Simulation summary

| compound | symmetry | theory | result |
|---|---|---|---|
| Pd<sub>2</sub>Pt<sub>5</sub>Sb | Pbam | r2SCAN meta-GGA | occupation n_5p per Sb atom 3.0; occupied Sb 5p band centre relative to E<sub>F</sub> -5.58 eV |
| Ti3Sn2O10 | Cmm2 | r2SCAN meta-GGA | occupation n_3d per Ti atom 1.9; barycentre of the filled part of the Ti 3d band referenced to the valence band edge E<sub>v</sub> -3.54 eV; occupation n_5s per Sn atom 0.6; barycentre of the filled part of the Sn 5s band referenced to the valence band edge E<sub>v</sub> -6.81 eV; occupation n_5p per Sn atom 0.8; barycentre of the filled part of the Sn 5p band referenced to the valence band edge E<sub>v</sub> -4.34 eV |
| Y<sub>6</sub>MnSn<sub>2</sub>S<sub>14</sub> | P3 | r2SCAN meta-GGA | occupation n_4d per Y atom 1.7; occupation n_3d per Mn atom 5.3; barycentre of the filled part of the Mn 3d band referenced to the valence band edge E<sub>v</sub> -2.56 eV; occupation n_5s per Sn atom 1.2; barycentre of the filled part of the Sn 5s band referenced to the valence band edge E<sub>v</sub> -8.92 eV; occupation n_5p per Sn atom 1.9 |
| LaIrAl<sub>4</sub>Si<sub>2</sub> | P4/mmm | r2SCAN meta-GGA | occupation n_5d per La atom 2.2; occupied La 5d band centre relative to E<sub>F</sub> -3.19 eV; occupation n_4f per La atom 0.3; occupied La 4f band centre relative to E<sub>F</sub> -1.42 eV; occupation n_5d per Ir atom 8.2; occupied Ir 5d band centre relative to E<sub>F</sub> -3.52 eV |
| Ag2CuTeSe4 | I-4 | r²SCAN+rVV10 | occupation n_4d per Ag atom 9.8; occupied Ag 4d band centre relative to E<sub>F</sub> -3.90 eV; occupation n_3d per Cu atom 9.7; occupied Cu 3d band centre relative to E<sub>F</sub> -2.47 eV; occupation n_5s per Te atom 1.9; occupied Te 5s band centre relative to E<sub>F</sub> -12.37 eV |
| MgPd<sub>12</sub>Bi<sub>3</sub> | P4/mmm | r2SCAN meta-GGA | occupation n_4d per Pd atom 9.4; occupied Pd 4d band centre relative to E<sub>F</sub> -2.84 eV; occupation n_6s per Bi atom 1.7; occupied Bi 6s band centre relative to E<sub>F</sub> -11.45 eV; occupation n_6p per Bi atom 2.9; occupied Bi 6p band centre relative to E<sub>F</sub> -4.78 eV |
| C<sub>13</sub>H<sub>19</sub>BO<sub>3</sub> | P-1 | r²SCAN+rVV10 | occupation n_2p per O atom 4.6; barycentre of the filled part of the O 2p band referenced to the valence band edge E<sub>v</sub> -3.89 eV |
| C<sub>26</sub>H<sub>28</sub>Cl<sub>2</sub>CuN<sub>4</sub>Se<sub>4</sub> | P-1 | r²SCAN+rVV10 | occupation n_2p per C atom 2.9; barycentre of the filled part of the C 2p band referenced to the valence band edge E<sub>v</sub> -5.42 eV; occupation n_4p per Se atom 4.0; barycentre of the filled part of the Se 4p band referenced to the valence band edge E<sub>v</sub> -2.37 eV; occupation n_3p per Cl atom 5.6; barycentre of the filled part of the Cl 3p band referenced to the valence band edge E<sub>v</sub> -1.73 eV |
| Pt<sub>2</sub>Cu<sub>2</sub>Ge | R-3m | r2SCAN meta-GGA | occupation n_4p per Ge atom 2.9; occupied Ge 4p band centre relative to E<sub>F</sub> -5.34 eV |
| Sc<sub>4</sub>SbN<sub>2</sub>S | P-6m2 | r2SCAN meta-GGA | occupation n_3d per Sc atom 1.7; occupied Sc 3d band centre relative to E<sub>F</sub> -3.11 eV; occupation n_5s per Sb atom 1.6; occupied Sb 5s band centre relative to E<sub>F</sub> -10.10 eV; occupation n_5p per Sb atom 3.6; occupied Sb 5p band centre relative to E<sub>F</sub> -3.65 eV |
| Pd<sub>2</sub>Au<sub>3</sub>Bi<sub>4</sub> | C2/m | r2SCAN meta-GGA | occupation n_4d per Pd atom 9.4; occupied Pd 4d band centre relative to E<sub>F</sub> -3.12 eV; occupation n_5d per Au atom 9.7; occupied Au 5d band centre relative to E<sub>F</sub> -4.34 eV; occupation n_6s per Bi atom 1.9; occupied Bi 6s band centre relative to E<sub>F</sub> -10.95 eV |
| TaIrTe4 | Pmn21 | r²SCAN+rVV10 | occupation n_5d per Ir atom 7.9; occupied Ir 5d band centre relative to E<sub>F</sub> -3.65 eV; occupation n_5d per Ta atom 4.0; occupied Ta 5d band centre relative to E<sub>F</sub> -3.10 eV; occupation n_5s per Te atom 1.8; occupied Te 5s band centre relative to E<sub>F</sub> -11.83 eV |
| PaP<sub>2</sub>O<sub>6</sub>F<sub>2</sub> | P-3m1 | r²SCAN+rVV10 | occupation n_2p per O atom 4.8; barycentre of the filled part of the O 2p band referenced to the valence band edge E<sub>v</sub> -6.02 eV; occupation n_2p per F atom 5.3; barycentre of the filled part of the F 2p band referenced to the valence band edge E<sub>v</sub> -8.33 eV |
| Sr<sub>3</sub>ZnNiO<sub>6</sub> | R-3c | r²SCAN+U | occupation n_3d per Zn atom 9.9; barycentre of the filled part of the Zn 3d band referenced to the valence band edge E<sub>v</sub> -4.57 eV; occupation n_3d per Ni atom 8.0; barycentre of the filled part of the Ni 3d band referenced to the valence band edge E<sub>v</sub> -3.66 eV; occupation n_2p per O atom 5.2; barycentre of the filled part of the O 2p band referenced to the valence band edge E<sub>v</sub> -1.94 eV |
| Mg<sub>2</sub>HfAu<sub>3</sub> | P4/mmm | r2SCAN meta-GGA | occupation n_5d per Hf atom 3.2; occupied Hf 5d band centre relative to E<sub>F</sub> -2.69 eV; occupation n_5d per Au atom 9.7; occupied Au 5d band centre relative to E<sub>F</sub> -5.18 eV |
| Cu2Mg3(PO4)3 | C2/c | r²SCAN+U | occupation n_3d per Cu atom 9.5; barycentre of the filled part of the Cu 3d band referenced to the valence band edge E<sub>v</sub> -2.95 eV; occupation n_3p per P atom 1.0; barycentre of the filled part of the P 3p band referenced to the valence band edge E<sub>v</sub> -6.54 eV; occupation n_2p per O atom 5.2; barycentre of the filled part of the O 2p band referenced to the valence band edge E<sub>v</sub> -4.27 eV |
| Ti4NbNi5Sn5 | R3m | r2SCAN meta-GGA | occupation n_5s per Sn atom 1.4; occupied Sn 5s band centre relative to E<sub>F</sub> -8.57 eV; occupation n_5p per Sn atom 3.2; occupied Sn 5p band centre relative to E<sub>F</sub> -3.51 eV |
| Mg<sub>4</sub>RhAu<sub>3</sub> | P4/mmm | r2SCAN meta-GGA | occupation n_4d per Rh atom 8.9; occupied Rh 4d band centre relative to E<sub>F</sub> -1.97 eV; occupation n_5d per Au atom 9.8; occupied Au 5d band centre relative to E<sub>F</sub> -5.05 eV |
| C<sub>9</sub>H<sub>12</sub>N<sub>4</sub>O<sub>2</sub>S | C2/m | r²SCAN+rVV10 | occupation n_2p per C atom 2.5; barycentre of the filled part of the C 2p band referenced to the valence band edge E<sub>v</sub> -5.56 eV; occupation n_1s per H atom 0.6; barycentre of the filled part of the H 1s band referenced to the valence band edge E<sub>v</sub> -5.75 eV; occupation n_2p per O atom 4.4; barycentre of the filled part of the O 2p band referenced to the valence band edge E<sub>v</sub> -4.23 eV |
| SrPb(CN2)Cl2 | Cm | r2SCAN meta-GGA | occupation n_2p per N atom 4.0; barycentre of the filled part of the N 2p band referenced to the valence band edge E<sub>v</sub> -3.23 eV; occupation n_3p per Cl atom 5.7; barycentre of the filled part of the Cl 3p band referenced to the valence band edge E<sub>v</sub> -2.54 eV |
| Sc<sub>5</sub>Mg<sub>4</sub> | I4/mmm | r2SCAN meta-GGA | occupation n_3d per Sc atom 2.0; occupied Sc 3d band centre relative to E<sub>F</sub> -0.89 eV |
| Cu<sub>6</sub>Au<sub>5</sub>In | Cmmm | r2SCAN meta-GGA | occupation n_5p per In atom 2.7; occupied In 5p band centre relative to E<sub>F</sub> -4.10 eV |
| HfPd<sub>8</sub>Sn<sub>2</sub> | C2/m | r2SCAN meta-GGA | occupation n_5p per Sn atom 2.6; occupied Sn 5p band centre relative to E<sub>F</sub> -3.85 eV |
| YZrFe<sub>4</sub>Si<sub>4</sub> | P4/mmm | r2SCAN meta-GGA | occupation n_4d per Y atom 2.4; occupied Y 4d band centre relative to E<sub>F</sub> -2.98 eV; occupation n_4d per Zr atom 3.2; occupied Zr 4d band centre relative to E<sub>F</sub> -2.69 eV; occupation n_3d per Fe atom 6.8; occupied Fe 3d band centre relative to E<sub>F</sub> -2.96 eV |
| ordered Cs<sub>0.5</sub>Na<sub>0.5</sub>AlI<sub>4</sub> | P-3 | r²SCAN+rVV10 | occupation n_5p per Cs atom 6.0; barycentre of the filled part of the Cs 5p band referenced to the valence band edge E<sub>v</sub> -7.22 eV; occupation n_3p per Al atom 1.7; occupation n_5p per I atom 5.4; barycentre of the filled part of the I 5p band referenced to the valence band edge E<sub>v</sub> -1.18 eV |
| MgCoGa4 | Pmma | r2SCAN meta-GGA | occupation n_3d per Co atom 8.1; occupied Co 3d band centre relative to E<sub>F</sub> -1.85 eV; occupation n_4s per Ga atom 1.1; occupied Ga 4s band centre relative to E<sub>F</sub> -6.52 eV; occupation n_4p per Ga atom 2.3; occupied Ga 4p band centre relative to E<sub>F</sub> -3.98 eV |
| AgSn<sub>2</sub>GeAs<sub>4</sub> | I-42m | r²SCAN+rVV10 | occupation n_4d per Ag atom 9.7; occupied Ag 4d band centre relative to E<sub>F</sub> -5.22 eV; occupation n_5s per Sn atom 1.4; occupied Sn 5s band centre relative to E<sub>F</sub> -8.45 eV; occupation n_5p per Sn atom 2.2; occupation n_4s per Ge atom 1.4 |
| C<sub>11</sub>H<sub>10</sub>BF<sub>2</sub>IN<sub>2</sub> | P-1 | r²SCAN+rVV10 | occupation n_2p per N atom 3.5; barycentre of the filled part of the N 2p band referenced to the valence band edge E<sub>v</sub> -5.66 eV; occupation n_5p per I atom 4.9; barycentre of the filled part of the I 5p band referenced to the valence band edge E<sub>v</sub> -2.15 eV; occupation n_2p per F atom 5.5; barycentre of the filled part of the F 2p band referenced to the valence band edge E<sub>v</sub> -4.96 eV |
| CrTiVS4 | Cm | r2SCAN meta-GGA | occupation n_3d per Cr atom 4.8; barycentre of the filled part of the Cr 3d band referenced to the valence band edge E<sub>v</sub> -3.20 eV; occupation n_3d per Ti atom 2.7; barycentre of the filled part of the Ti 3d band referenced to the valence band edge E<sub>v</sub> -3.09 eV; occupation n_3d per V atom 3.8; barycentre of the filled part of the V 3d band referenced to the valence band edge E<sub>v</sub> -1.94 eV |
| CuHPO<sub>3</sub>·2H<sub>2</sub>O | P2<sub>1</sub>2<sub>1</sub>2<sub>1</sub> | r2SCAN meta-GGA | occupation n_2p per O atom 5.1; barycentre of the filled part of the O 2p band referenced to the valence band edge E<sub>v</sub> -4.00 eV |
| YAgOSe | P4/nmm | r2SCAN meta-GGA | occupation n_4p per Se atom 4.9; barycentre of the filled part of the Se 4p band referenced to the valence band edge E<sub>v</sub> -2.32 eV |
| Y<sub>2</sub>Pd<sub>3</sub>GaAl<sub>4</sub> | P-4m2 | r2SCAN meta-GGA | occupation n_4d per Y atom 2.0; occupied Y 4d band centre relative to E<sub>F</sub> -2.15 eV; occupation n_4d per Pd atom 9.3; occupied Pd 4d band centre relative to E<sub>F</sub> -3.79 eV; occupation n_4s per Ga atom 1.0; occupied Ga 4s band centre relative to E<sub>F</sub> -7.11 eV |